Calculated properties

pristine monoclinic ZrO$_2$(-111), S atom (bonded to H and C, and to Zr of the surface; donating an H bond to O) of intact adsorbed EtSH, θ = 0.75 nm⁻²
functional: r2SCAN on r2SCAN+rVV10 geometries
ground-state QTAIM charge of S: -0.19 e
final-state partial charge on S from Bader analysis, including the charge of the core hole: -0.14 e
Bader electrons gained by the adsorbate upon core-hole creation (overestimates the charge transfer): 0.23

AlMe3 adsorbed on α-cristobalite SiO2(101) with 4.9 F per nm², 0.61 intact molecules per nm²
functional: HSE06-D3//r2SCAN+rVV10
remark: not checked against measurements; counts from the monomer, though the vapour can be largely dimers
adsorbate binding energy E$_b$ (more negative = stronger binding): -0.53 eV